Relaxed structures from a DFT study of W on In's site next to a vacancy of Ga in InGaZnO4 (P2/m)

They can include metastable forms and reference structures, such as a clean host or a free molecule. Learned potentials proposed many of the starting structures, and made any amorphous part.

A periodic cell (Ga23In23O96WZn24, charge -1, net moment 1 μB), relaxed in HSE06:
167
Lattice="-6.6269 -7.6318 8.5523 -6.6422 7.5823 -8.6074 -3.3892 -9.5682 -8.6349" pbc="T T T"
O -9.963 -1.993 -14.953
Ga -8.349 -2.941 -14.742
O -13.329 -5.795 -12.827
O -6.713 -5.773 -12.812
O -8.35 -2.937 -12.794
O -10.021 -0.121 -12.767
O -9.999 -5.777 -12.691
O -11.652 -2.925 -12.691
In -11.67 -4.84 -11.701
In -8.364 -4.829 -11.677
In -10.01 -1.975 -11.661
In -8.349 0.906 -11.729
In -6.713 -1.958 -11.648
O -11.708 -6.753 -10.701
O -6.679 -3.878 -10.704
O -8.365 -1.003 -10.683
O -8.355 -6.716 -10.564
O -10.009 -3.878 -10.569
Zn -11.692 -6.732 -8.713
Zn -5.008 -6.68 -8.655
Zn -6.626 -3.842 -8.67
Zn -8.336 -0.985 -8.686
Ga -14.98 -6.762 -8.636
Ga -8.351 -6.717 -8.623
Ga -10.012 -3.877 -8.611
Ga -6.705 1.858 -8.616
Ga -5.008 -0.995 -8.509
O -13.368 -7.777 -8.434
O -6.772 -7.726 -8.414
O -8.406 -4.844 -8.425
O -10.054 -1.992 -8.449
O -6.625 -1.889 -8.421
O -6.744 3.741 -8.422
O -9.961 -7.641 -8.322
O -11.599 -4.807 -8.32
O -8.319 0.965 -8.315
O -5.158 -4.881 -8.117
O -13.37 -9.662 -6.47
O -10.038 -3.875 -6.459
O -11.67 -1.012 -6.485
O -9.961 -9.572 -6.45
O -6.752 -9.616 -6.446
O -15.029 -6.873 -6.385
O -8.402 -6.753 -6.411
O -5.168 -0.971 -6.372
O -8.293 -0.938 -6.364
O -6.714 1.85 -6.446
O -8.346 4.692 -6.419
O -4.959 -6.767 -6.258
O -11.583 -6.707 -6.317
O -13.197 -3.794 -6.321
O -6.687 -3.741 -6.277
O -9.917 1.908 -6.303
O -4.925 4.745 -6.322
Ga -8.35 -10.52 -6.185
Ga -9.989 -7.696 -6.199
Ga -11.636 -4.806 -6.171
Ga -5.031 -4.804 -6.246
Zn -11.663 -10.549 -6.111
Zn -5.043 -10.537 -6.08
Zn -13.311 -7.709 -6.093
Zn -6.68 -7.673 -6.069
Ga -3.359 -7.692 -6.108
Zn -8.33 -4.795 -6.082
Zn -9.986 -1.947 -6.062
Ga -6.708 -1.911 -6.059
Ga -8.316 0.939 -6.142
Zn -5.011 0.934 -6.02
Zn -6.657 3.778 -6.049
O -3.452 -3.898 -5.872
O -8.439 -10.399 -4.207
O -10.009 -7.915 -4.205
O -14.841 -4.864 -4.189
O -5.201 -4.896 -4.219
O -11.617 -4.845 -4.214
O -13.253 -1.95 -4.193
O -8.305 0.914 -4.187
O -9.999 -13.326 -4.078
O -11.576 -10.417 -4.104
O -13.248 -7.707 -4.087
O -6.719 -7.681 -4.051
O -8.355 -4.817 -4.08
O -9.957 -1.933 -4.076
O -6.713 -1.914 -4.139
O -3.318 -1.795 -4.131
O -11.611 0.921 -4.076
O -4.971 0.974 -4.04
In -3.387 -3.853 -3.492
In -11.703 -12.457 -3.157
In -8.314 -12.448 -3.131
In -6.666 -9.568 -3.081
In -11.662 -6.723 -3.107
In -8.326 -6.707 -3.079
In -5.029 -6.702 -3.096
In -13.31 -3.876 -3.125
In -9.993 -3.864 -3.095
In -6.685 -3.858 -3.095
In -11.632 -1.006 -3.068
In -4.986 -0.974 -3.09
In -1.679 -0.968 -3.076
In -9.956 1.861 -3.088
W -10.001 -9.616 -3.037
In -8.321 -0.985 -3.04
In -6.643 1.877 -3.049
In -3.316 1.888 -3.027
O -9.971 -11.213 -2.216
O -3.379 -5.685 -2.181
O -4.978 -2.927 -2.183
O -11.692 -14.331 -2.113
O -6.733 -11.474 -2.126
O -8.49 -8.706 -2.126
O -10.009 -5.841 -2.111
O -11.649 -2.947 -2.087
O -8.348 -14.323 -2.003
O -11.482 -8.715 -2.04
O -5.032 -8.595 -1.963
O -13.301 -5.794 -2.001
O -8.328 -2.919 -1.955
O -1.695 -2.873 -2.003
O -9.966 -0.042 -1.955
O -6.66 -0.036 -2.049
O -6.699 -5.768 -1.943
O -3.326 -0.007 -1.934
Zn -3.348 -5.693 -0.212
Zn -4.963 -2.89 -0.226
Zn -6.711 -11.471 -0.1
Zn -8.344 -8.636 -0.055
Zn -9.978 -5.81 -0.098
Zn -11.629 -2.93 -0.105
Ga -1.706 -2.877 -0.091
Zn -6.626 -0.029 -0.073
Ga -5.023 -8.595 -0.013
Ga -6.66 -5.745 -0.012
Ga -8.313 -2.919 -0.026
Ga -9.966 -0.068 -0.01
Ga -3.335 -0.025 -0.003
O -11.727 -6.732 0.114
O -9.938 -15.283 0.239
O -6.616 -9.519 0.229
O -5.037 -6.701 0.165
O -6.677 -3.851 0.18
O -8.357 -1.043 0.176
O -1.733 -1.009 0.203
O -8.176 -12.589 0.317
O -8.247 -6.665 0.283
O -9.906 -3.852 0.289
O -3.297 -3.785 0.322
O -11.56 -0.993 0.281
O -4.917 -0.985 0.294
O -10.03 -9.352 0.364
O -9.902 -5.737 2.243
O -6.679 -5.738 2.151
O -8.337 -2.919 2.173
Zn -8.365 -12.422 2.311
Zn -9.989 -9.595 2.345
O -8.176 -8.542 2.305
Ga -9.94 -3.857 2.427
Ga -3.298 -3.8 2.447
O -4.91 -2.82 2.363
Ga -6.611 -9.529 2.477
Ga -8.271 -6.689 2.459
Zn -4.977 -6.666 2.539
Zn -6.615 -3.814 2.536
O -8.282 -6.646 4.407
In -6.63 -5.727 5.56
O -6.666 -7.653 6.525
Zn -6.632 -7.641 8.513

A periodic cell (Ga23In23O96WZn24), relaxed in HSE06:
167
Lattice="-6.6269 -7.6318 8.5523 -6.6422 7.5823 -8.6074 -3.3892 -9.5682 -8.6349" pbc="T T T"
O -9.972 -1.951 -14.95
O -6.667 -5.817 -12.815
O -10.027 -5.705 -12.772
O -8.387 -2.897 -12.81
O -9.994 -0.078 -12.788
O -11.651 -2.904 -12.657
O -8.275 2.785 -12.638
In -8.378 -4.838 -11.799
In -6.735 -2.022 -11.754
In -11.676 -4.847 -11.715
In -8.345 0.87 -11.704
In -10.018 -1.984 -11.641
O -11.659 -6.785 -10.751
O -8.389 -6.736 -10.686
O -6.755 -3.919 -10.69
O -8.334 -1.021 -10.704
O -9.979 -3.901 -10.556
Zn -11.652 -6.739 -8.769
Ga -8.39 -6.735 -8.846
Ga -13.343 -9.586 -8.69
Zn -13.303 -3.893 -8.7
Zn -6.7 -3.903 -8.7
Zn -8.315 -0.98 -8.697
Zn -9.927 1.868 -8.658
Ga -6.755 -9.569 -8.575
Ga -14.979 -6.781 -8.647
Zn -5.037 -6.727 -8.639
Ga -10.027 -3.906 -8.624
Ga -11.65 -1.011 -8.587
O -13.363 -7.725 -8.46
Ga -5.007 -1.093 -8.526
O -10.046 -2.037 -8.407
O -6.837 -7.652 -8.348
O -8.418 -4.934 -8.332
O -11.614 -4.824 -8.335
O -4.974 -4.783 -8.306
O -6.62 -1.974 -8.322
O -9.9 -7.622 -8.23
O -8.441 0.816 -8.155
O -6.706 4.009 -8.246
O -6.76 -9.589 -6.468
O -11.688 -1.017 -6.494
O -5.035 -0.963 -6.531
O -13.372 -9.574 -6.375
O -14.985 -6.797 -6.404
O -11.624 -6.697 -6.386
O -10.061 -3.918 -6.414
O -3.398 -3.866 -6.414
O -4.96 -6.672 -6.343
O -13.223 -3.847 -6.316
O -6.599 -3.839 -6.33
O -8.227 -1.035 -6.261
Ga -8.304 0.914 -6.28
O -9.961 1.948 -6.282
Zn -6.672 3.754 -6.253
O -8.434 4.737 -6.343
Ga -14.969 -10.541 -6.225
Ga -8.362 -10.504 -6.163
O -9.973 -9.498 -6.179
O -4.867 4.793 -6.235
Zn -11.682 -10.542 -6.118
Zn -6.69 -7.662 -6.071
Ga -3.342 -7.657 -6.125
Ga -10.048 -7.641 -6.141
Ga -11.635 -4.846 -6.071
Zn -8.339 -4.814 -6.072
Ga -4.99 -4.796 -6.096
Zn -9.965 -1.95 -6.121
Ga -6.638 -1.954 -6.123
Zn -5.047 -10.516 -6.04
Zn -13.277 -7.668 -5.97
Zn -3.33 -1.93 -6.015
Zn -5.014 0.944 -5.996
O -6.701 1.807 -6.001
O -8.456 -6.784 -5.882
O -6.744 -13.37 -4.176
O -8.324 -10.541 -4.216
O -4.993 -4.796 -4.161
O -6.595 -1.952 -4.188
O -13.295 -1.941 -4.243
O -8.436 0.858 -4.225
O -10.01 -13.392 -4.09
O -11.655 -10.58 -4.109
O -6.562 -7.691 -4.075
O -11.631 -4.952 -4.127
O -8.311 -4.726 -4.051
O -9.987 -1.92 -4.124
O -11.641 0.92 -4.083
O -10.339 -7.578 -3.972
O -3.319 -1.916 -4.042
O -4.892 0.883 -4.048
O -13.079 -7.586 -3.93
In -6.7 1.864 -3.395
In -8.314 -6.723 -3.343
In -9.99 -9.636 -3.197
In -13.271 -3.838 -3.16
In -11.679 -12.481 -3.083
In -8.351 -12.449 -3.081
In -6.669 -9.571 -3.05
In -9.993 -3.8 -3.15
In -11.635 -0.98 -3.099
In -8.316 -0.982 -3.146
In -9.968 1.858 -3.092
In -4.995 -6.699 -3.02
In -6.649 -3.832 -3.03
In -3.327 -3.832 -3.023
In -4.989 -0.979 -3.008
In -1.679 -0.966 -3.02
In -3.311 1.87 -3.049
W -11.618 -6.819 -2.552
O -8.411 -8.577 -2.192
O -10.098 -5.763 -2.177
O -11.707 -14.395 -2.076
O -6.713 -11.483 -2.071
O -11.741 -8.685 -2.062
O -13.051 -5.845 -2.126
O -3.326 -5.758 -2.063
O -11.651 -2.911 -2.131
O -6.689 0.017 -2.134
O -8.364 -14.35 -1.968
O -10 -11.491 -1.992
O -6.703 -5.764 -2.005
O -5.006 -2.889 -2.03
O -1.647 -2.88 -1.959
O -8.326 -2.848 -1.972
O -9.972 -0.053 -1.966
O -5.001 -8.609 -1.919
O -3.337 -0.001 -1.885
O -11.355 -6.974 -0.526
Zn -8.335 -8.6 -0.184
Zn -6.657 0.034 -0.182
Ga -6.674 -5.751 -0.059
Zn -11.654 -2.898 -0.136
Ga -9.992 -11.524 -0.046
Zn -9.939 -5.722 -0.014
Ga -8.316 -2.87 -0.028
Zn -4.995 -2.867 -0.034
Ga -1.673 -2.848 0.018
Zn -0.01 -0.024 -0.017
O -10.013 -9.656 0.111
O -6.723 -3.872 0.139
O -8.383 -12.486 0.199
O -5.076 -6.703 0.157
O -9.918 -3.797 0.24
O -8.338 -0.969 0.226
O -1.76 -0.951 0.212
O -9.937 -15.262 0.297
O -6.64 -9.529 0.278
O -8.257 -6.685 0.258
O -3.284 -3.76 0.286
O -11.521 -0.934 0.321
O -5.004 -0.894 0.342
O -6.717 -5.755 2.146
O -8.332 -2.91 2.114
O -8.266 -8.571 2.232
O -9.933 -5.732 2.162
O -4.96 -2.816 2.261
Ga -6.642 -9.53 2.42
Ga -8.29 -6.699 2.439
Ga -9.932 -3.823 2.436
Zn -8.312 -12.426 2.514
Zn -4.986 -6.65 2.525
Ga -3.34 -3.788 2.505
Zn -6.646 -3.835 2.558
O -8.309 -6.702 4.383
In -6.641 -5.741 5.535
O -6.667 -7.654 6.54

A periodic cell (Ga23In23O96WZn24, charge +2, net moment 2 μB), relaxed in HSE06:
167
Lattice="-6.6269 -7.6318 8.5523 -6.6422 7.5823 -8.6074 -3.3892 -9.5682 -8.6349" pbc="T T T"
O -9.98 -1.953 -14.966
O -13.323 -5.808 -12.83
O -6.708 -5.803 -12.821
O -8.393 -2.939 -12.827
O -10.009 -0.096 -12.801
O -10.02 -5.767 -12.692
O -11.647 -2.952 -12.677
O -8.288 2.795 -12.663
In -8.349 0.864 -11.777
In -11.674 -4.851 -11.655
In -8.369 -4.835 -11.731
In -10.023 -1.993 -11.668
O -11.684 -6.772 -10.67
O -6.741 -3.901 -10.685
O -8.33 -1.022 -10.739
O -8.369 -6.735 -10.627
O -9.978 -3.895 -10.538
Ga -8.379 -6.732 -8.774
Zn -8.302 -1.091 -8.764
Ga -13.345 -9.587 -8.661
Ga -14.983 -6.77 -8.659
Zn -11.659 -6.735 -8.677
Zn -5.038 -6.717 -8.653
Zn -6.689 -3.903 -8.694
Ga -6.759 -9.557 -8.581
Ga -10.021 -3.901 -8.596
Ga -11.658 -1.027 -8.603
Ga -5.002 -1.079 -8.521
O -13.383 -7.728 -8.439
O -10.027 -2.018 -8.409
O -6.738 3.954 -8.402
O -6.821 -7.657 -8.332
O -8.409 -4.919 -8.322
O -11.62 -4.799 -8.312
O -4.974 -4.779 -8.302
O -6.619 -1.964 -8.315
O -9.899 -7.622 -8.218
O -8.464 0.792 -8.237
O -6.738 -9.612 -6.467
O -11.683 -1.021 -6.504
O -5.042 -0.951 -6.524
O -8.317 4.682 -6.478
O -13.386 -9.597 -6.387
O -14.996 -6.797 -6.389
O -11.623 -6.696 -6.397
O -10.052 -3.897 -6.417
O -3.406 -3.853 -6.418
O -9.889 1.887 -6.353
O -4.964 -6.666 -6.346
O -13.225 -3.84 -6.293
O -6.607 -3.811 -6.325
O -8.243 -0.95 -6.327
O -6.685 1.829 -6.276
O -4.94 4.752 -6.327
Ga -14.99 -10.549 -6.227
Ga -8.347 -10.518 -6.164
O -9.967 -9.513 -6.218
Zn -11.68 -10.556 -6.118
Zn -5.034 -10.531 -6.05
Zn -6.682 -7.672 -6.072
Ga -3.354 -7.652 -6.142
Ga -10.051 -7.649 -6.088
Ga -11.632 -4.837 -6.091
Zn -8.333 -4.813 -6.064
Ga -4.997 -4.787 -6.112
Zn -9.971 -1.938 -6.097
Ga -6.646 -1.929 -6.123
Ga -8.262 0.934 -6.088
Zn -13.285 -7.674 -6.001
Zn -3.332 -1.925 -6.022
Zn -5.025 0.95 -5.964
Zn -6.64 3.734 -6.039
O -8.448 -6.784 -5.909
O -8.324 -10.545 -4.224
O -5.002 -4.798 -4.171
O -13.286 -1.927 -4.243
O -6.629 -1.923 -4.19
O -8.341 0.899 -4.156
O -10.004 -13.395 -4.111
O -11.646 -10.582 -4.118
O -6.564 -7.703 -4.079
O -11.62 -4.954 -4.138
O -9.967 -1.907 -4.105
O -11.6 0.93 -4.087
O -13.077 -7.587 -3.955
O -10.331 -7.591 -3.993
O -8.314 -4.735 -4.046
O -3.32 -1.905 -4.042
O -4.948 0.91 -4.021
In -8.31 -6.732 -3.336
In -13.355 -9.656 -3.237
In -9.986 -9.644 -3.18
In -13.267 -3.842 -3.234
In -11.673 -12.48 -3.094
In -8.343 -12.454 -3.125
In -6.668 -9.582 -3.066
In -9.992 -3.808 -3.146
In -3.337 -3.837 -3.067
In -11.631 -0.977 -3.094
In -8.309 -0.99 -3.072
In -9.958 1.865 -3.05
In -6.662 1.864 -3.121
In -3.308 1.871 -3.06
In -5 -6.706 -3.037
In -6.653 -3.839 -3.043
In -4.989 -0.981 -3.006
In -1.676 -0.958 -3.036
W -11.632 -6.819 -2.566
O -8.405 -8.584 -2.193
O -10.108 -5.782 -2.185
O -11.707 -14.389 -2.093
O -6.722 -11.495 -2.083
O -11.744 -8.676 -2.075
O -13.072 -5.844 -2.141
O -3.313 -5.764 -2.082
O -11.674 -2.928 -2.118
O -8.354 -14.338 -1.983
O -9.993 -11.502 -2.001
O -6.694 -5.768 -2
O -8.33 -2.871 -1.956
O -5.006 -2.899 -2.042
O -1.643 -2.895 -1.957
O -6.676 -0.023 -2.048
O -4.998 -8.625 -1.932
O -9.966 -0.049 -1.95
O -3.336 0.001 -1.891
O -11.395 -6.961 -0.529
Zn -8.336 -8.604 -0.189
Ga -9.995 -11.519 -0.056
Zn -6.673 -11.475 -0.103
Ga -6.68 -5.759 -0.06
Zn -3.38 -5.684 -0.107
Zn -11.583 -2.865 -0.141
Zn -5.027 -2.861 -0.051
Zn -6.656 0.021 -0.081
Zn -9.954 -5.75 -0.01
Ga -8.318 -2.887 -0.013
Ga -1.767 -2.798 -0.03
O -10.02 -9.649 0.1
O -5.064 -6.711 0.15
O -8.385 -12.482 0.207
O -6.721 -3.879 0.163
O -9.919 -3.822 0.245
O -8.353 -0.989 0.238
O -1.757 -0.945 0.196
O -9.939 -15.251 0.286
O -6.64 -9.533 0.274
O -8.261 -6.689 0.262
O -3.31 -3.773 0.299
O -11.538 -0.943 0.311
O -4.981 -0.915 0.354
O -6.698 -5.771 2.136
O -8.351 -2.929 2.12
O -8.266 -8.575 2.231
O -9.94 -5.744 2.172
O -4.914 -2.842 2.272
Ga -6.644 -9.529 2.411
Ga -8.287 -6.703 2.429
Ga -9.952 -3.842 2.436
Zn -8.321 -12.42 2.481
Zn -4.981 -6.667 2.534
Zn -6.638 -3.843 2.537
Ga -3.292 -3.815 2.471
O -8.308 -6.696 4.375
In -6.635 -5.736 5.517
O -6.661 -7.646 6.526
Zn -6.635 -7.627 8.516

A periodic cell (Ga23In23O96WZn24, charge +1, net moment 1 μB), relaxed in HSE06:
167
Lattice="-6.6269 -7.6318 8.5523 -6.6422 7.5823 -8.6074 -3.3892 -9.5682 -8.6349" pbc="T T T"
O -9.977 -1.95 -14.969
O -13.333 -5.761 -12.819
O -6.706 -5.803 -12.824
O -8.4 -2.94 -12.818
O -10 -0.091 -12.793
O -10.023 -5.733 -12.708
O -11.648 -2.937 -12.67
O -8.283 2.784 -12.649
In -6.735 -2.024 -11.781
In -11.676 -4.845 -11.651
In -8.374 -4.837 -11.73
In -8.348 0.865 -11.717
In -10.022 -1.99 -11.648
O -11.68 -6.784 -10.71
O -8.384 -6.746 -10.654
O -6.743 -3.909 -10.684
O -8.331 -1.033 -10.729
O -9.984 -3.899 -10.536
Ga -8.389 -6.736 -8.806
Ga -14.977 -6.775 -8.671
Zn -11.659 -6.741 -8.722
Zn -5.038 -6.718 -8.651
Zn -6.696 -3.895 -8.691
Zn -8.314 -0.985 -8.723
Zn -9.939 1.843 -8.679
Ga -6.763 -9.556 -8.581
Ga -10.025 -3.899 -8.593
Ga -11.649 -1.016 -8.591
Ga -5.012 -1.09 -8.521
O -13.376 -7.733 -8.444
O -10.04 -2.028 -8.407
O -6.829 -7.653 -8.339
O -8.412 -4.929 -8.333
O -11.622 -4.815 -8.323
O -4.974 -4.781 -8.307
O -6.627 -1.967 -8.312
O -6.732 3.982 -8.348
O -9.903 -7.625 -8.223
O -8.447 0.807 -8.179
O -6.744 -9.606 -6.469
O -11.685 -1.018 -6.494
O -5.033 -0.962 -6.525
O -8.327 4.703 -6.467
O -14.991 -6.797 -6.397
O -11.627 -6.698 -6.391
O -10.053 -3.911 -6.428
O -3.401 -3.861 -6.415
O -13.386 -9.587 -6.342
O -4.959 -6.673 -6.348
O -13.227 -3.842 -6.301
O -6.601 -3.836 -6.329
Ga -8.282 0.919 -6.303
O -9.938 1.94 -6.274
O -4.931 4.766 -6.33
Ga -14.981 -10.539 -6.218
Ga -8.357 -10.506 -6.162
O -9.973 -9.506 -6.2
O -8.223 -1.019 -6.236
Zn -11.686 -10.546 -6.119
Zn -6.685 -7.668 -6.072
Ga -3.345 -7.65 -6.129
Ga -10.053 -7.646 -6.108
Ga -11.633 -4.84 -6.091
Zn -8.335 -4.815 -6.066
Ga -4.992 -4.796 -6.104
Ga -6.638 -1.952 -6.123
Zn -9.96 -1.941 -6.12
O -6.679 1.837 -6.143
Zn -6.647 3.745 -6.062
Zn -5.035 -10.519 -6.04
Zn -13.285 -7.67 -5.982
Zn -3.329 -1.93 -6.016
Zn -5.022 0.94 -5.98
O -8.453 -6.787 -5.898
O -8.324 -10.536 -4.22
O -4.998 -4.802 -4.167
O -6.591 -1.954 -4.182
O -13.294 -1.934 -4.243
O -8.372 0.886 -4.22
O -10.006 -13.389 -4.107
O -11.649 -10.581 -4.112
O -6.564 -7.697 -4.079
O -11.617 -4.941 -4.144
O -9.995 -1.925 -4.116
O -11.631 0.924 -4.094
O -10.335 -7.585 -3.982
O -8.313 -4.73 -4.049
O -3.312 -1.917 -4.036
O -4.921 0.892 -4.033
O -13.076 -7.578 -3.933
In -8.313 -6.726 -3.338
In -6.688 1.851 -3.251
In -9.989 -9.64 -3.182
In -13.264 -3.843 -3.227
In -8.309 -0.982 -3.163
In -11.676 -12.479 -3.093
In -8.343 -12.448 -3.11
In -6.669 -9.574 -3.059
In -9.993 -3.805 -3.141
In -11.636 -0.977 -3.104
In -9.953 1.864 -3.13
In -3.312 1.87 -3.06
In -4.999 -6.704 -3.026
In -6.651 -3.837 -3.033
In -3.335 -3.842 -3.047
In -4.987 -0.986 -3.003
In -1.676 -0.96 -3.031
W -11.626 -6.822 -2.555
O -8.408 -8.578 -2.191
O -10.102 -5.773 -2.181
O -11.71 -14.391 -2.092
O -6.722 -11.48 -2.07
O -11.747 -8.684 -2.068
O -13.047 -5.826 -2.133
O -3.326 -5.76 -2.074
O -11.679 -2.923 -2.108
O -6.688 -0.013 -2.094
O -8.345 -14.344 -1.993
O -9.994 -11.5 -2
O -6.703 -5.765 -2.002
O -5 -2.899 -2.03
O -8.332 -2.85 -1.97
O -9.967 -0.048 -1.984
O -5.003 -8.62 -1.927
O -1.636 -2.896 -1.948
O -3.334 -0.001 -1.889
O -11.371 -6.973 -0.53
Zn -8.337 -8.603 -0.186
Ga -9.994 -11.522 -0.054
Zn -6.67 -11.471 -0.091
Ga -6.677 -5.756 -0.058
Zn -11.582 -2.85 -0.136
Ga -9.951 -0.012 -0.082
Zn -6.662 0.028 -0.138
Zn -9.945 -5.742 -0.013
Ga -8.318 -2.873 -0.03
Zn -5.02 -2.867 -0.04
Ga -1.773 -2.803 -0.022
O -10.018 -9.655 0.102
O -8.384 -12.486 0.2
O -5.078 -6.707 0.154
O -6.729 -3.872 0.152
O -9.916 -3.812 0.237
O -8.356 -0.974 0.236
O -1.76 -0.942 0.197
O -9.935 -15.249 0.28
O -6.64 -9.528 0.28
O -8.26 -6.688 0.262
O -3.311 -3.774 0.302
O -11.523 -0.925 0.311
O -4.995 -0.902 0.345
O -6.712 -5.757 2.14
O -8.352 -2.918 2.117
O -8.268 -8.572 2.235
O -9.939 -5.736 2.166
O -4.931 -2.821 2.266
Ga -6.643 -9.525 2.409
Ga -8.289 -6.699 2.431
Ga -9.95 -3.835 2.434
Zn -8.318 -12.427 2.496
Zn -4.979 -6.651 2.513
Zn -6.644 -3.834 2.542
Ga -3.306 -3.797 2.474
O -8.311 -6.697 4.377
In -6.636 -5.735 5.52
O -6.665 -7.65 6.531
Zn -6.635 -7.626 8.521

A periodic cell (Ga23In23O96WZn24, charge -1, net moment 1 μB), relaxed in HSE06:
167
Lattice="-6.6269 -7.6318 8.5523 -6.6422 7.5823 -8.6074 -3.3892 -9.5682 -8.6349" pbc="T T T"
O -9.972 -1.951 -14.942
O -6.672 -5.824 -12.821
O -10.027 -5.705 -12.767
O -8.38 -2.902 -12.811
O -9.986 -0.069 -12.785
O -11.653 -2.893 -12.652
O -8.304 2.81 -12.67
In -8.377 -4.841 -11.79
In -11.676 -4.843 -11.712
In -6.722 -2.027 -11.738
In -8.319 0.887 -11.675
In -10.009 -1.977 -11.64
O -11.662 -6.781 -10.751
O -8.389 -6.742 -10.68
O -6.75 -3.931 -10.692
O -8.337 -1.036 -10.691
O -9.982 -3.898 -10.558
Zn -11.645 -6.745 -8.761
Ga -8.401 -6.744 -8.824
Ga -13.344 -9.589 -8.674
Zn -13.305 -3.888 -8.69
Zn -6.702 -3.907 -8.703
Zn -8.316 -0.977 -8.697
Zn -9.926 1.875 -8.666
Ga -6.755 -9.57 -8.585
Ga -14.981 -6.787 -8.638
Zn -5.042 -6.736 -8.649
Ga -10.02 -3.9 -8.619
Ga -5.009 -1.105 -8.552
Ga -11.645 -1.004 -8.593
O -13.362 -7.724 -8.472
O -6.83 -7.662 -8.371
O -8.41 -4.93 -8.363
O -10.049 -2.025 -8.422
O -9.919 -7.631 -8.256
O -11.612 -4.825 -8.339
O -4.978 -4.795 -8.309
O -6.631 -1.982 -8.305
O -6.713 4.021 -8.237
O -8.451 0.817 -8.148
O -6.763 -9.584 -6.463
O -10.039 -3.901 -6.472
O -11.683 -1.018 -6.486
O -5.038 -0.96 -6.539
O -13.371 -9.575 -6.409
O -14.985 -6.803 -6.43
O -11.622 -6.688 -6.375
O -3.407 -3.877 -6.421
O -13.237 -3.837 -6.371
O -4.964 -6.682 -6.336
O -6.596 -3.839 -6.334
O -8.229 -1.028 -6.256
Ga -8.306 0.918 -6.274
O -9.963 1.954 -6.273
O -8.437 4.742 -6.322
Ga -14.968 -10.542 -6.221
Ga -8.364 -10.499 -6.158
O -9.971 -9.498 -6.2
Zn -6.677 3.759 -6.247
O -4.869 4.792 -6.235
Zn -11.68 -10.543 -6.122
Zn -6.704 -7.658 -6.059
Ga -3.342 -7.658 -6.118
Ga -10.056 -7.637 -6.056
Ga -11.628 -4.818 -6.107
Zn -8.335 -4.814 -6.076
Ga -4.996 -4.804 -6.102
Ga -6.638 -1.952 -6.139
Zn -9.961 -1.948 -6.112
Zn -5.05 -10.511 -6.037
Zn -13.276 -7.669 -5.953
O -8.451 -6.771 -6.007
Zn -3.335 -1.934 -6.041
Zn -5.018 0.945 -6.01
O -6.704 1.812 -6.005
O -6.747 -13.371 -4.167
O -8.325 -10.543 -4.212
O -11.612 -4.826 -4.202
O -4.998 -4.799 -4.169
O -13.296 -1.946 -4.247
O -6.594 -1.95 -4.197
O -8.434 0.86 -4.218
O -10.001 -13.4 -4.093
O -11.654 -10.602 -4.126
O -6.598 -7.672 -4.063
O -8.292 -4.728 -4.07
O -9.977 -1.926 -4.118
O -3.324 -1.912 -4.062
O -11.635 0.911 -4.08
O -4.897 0.884 -4.055
O -10.272 -7.608 -3.988
O -13.108 -7.638 -3.939
In -6.698 1.865 -3.379
In -8.33 -6.707 -3.253
In -9.992 -9.642 -3.183
In -13.263 -3.863 -3.159
In -11.678 -12.488 -3.098
In -8.351 -12.451 -3.07
In -9.994 -3.826 -3.148
In -11.632 -0.994 -3.096
In -8.315 -0.987 -3.143
In -9.968 1.854 -3.08
In -3.315 1.867 -3.051
In -6.673 -9.565 -3.042
In -4.995 -6.696 -3.032
In -6.649 -3.831 -3.045
In -3.326 -3.831 -3.044
In -4.989 -0.98 -3.021
In -1.677 -0.973 -3.04
W -11.631 -6.865 -2.534
O -8.393 -8.607 -2.152
O -13.136 -5.836 -2.22
O -10.031 -5.774 -2.165
O -11.705 -14.4 -2.087
O -6.71 -11.483 -2.065
O -3.335 -5.749 -2.064
O -11.646 -2.907 -2.12
O -6.686 0.008 -2.134
O -8.369 -14.358 -1.965
O -10.002 -11.507 -1.988
O -11.689 -8.779 -2.028
O -6.69 -5.753 -1.989
O -8.317 -2.855 -1.97
O -5.004 -2.89 -2.041
O -1.653 -2.876 -1.965
O -9.97 -0.058 -1.958
O -5.001 -8.596 -1.927
O -3.333 -0.011 -1.896
O -11.385 -6.971 -0.527
Zn -8.333 -8.604 -0.162
Zn -6.656 0.039 -0.174
Zn -9.943 -5.717 -0.07
Zn -11.656 -2.9 -0.138
Ga -9.996 -11.533 -0.044
Ga -6.669 -5.748 -0.047
Ga -8.314 -2.872 -0.031
Zn -4.991 -2.865 -0.045
Ga -1.675 -2.845 0
Zn -0.013 -0.027 -0.023
O -10.007 -9.668 0.145
O -6.716 -3.868 0.15
O -8.387 -12.491 0.19
O -5.071 -6.699 0.169
O -8.336 -0.976 0.222
O -1.762 -0.951 0.216
O -9.946 -15.268 0.291
O -6.627 -9.518 0.273
O -8.255 -6.678 0.266
O -9.917 -3.792 0.254
O -3.282 -3.755 0.292
O -11.53 -0.935 0.319
O -4.997 -0.898 0.335
O -6.714 -5.755 2.15
O -8.33 -2.915 2.117
O -8.264 -8.57 2.227
O -9.938 -5.734 2.156
O -4.958 -2.812 2.264
Ga -6.64 -9.529 2.421
Ga -8.297 -6.694 2.426
Ga -9.934 -3.828 2.424
Zn -8.314 -12.427 2.506
Zn -4.983 -6.652 2.529
Ga -3.34 -3.783 2.514
Zn -6.643 -3.832 2.556
O -8.31 -6.703 4.374
In -6.639 -5.748 5.53
O -6.67 -7.66 6.533
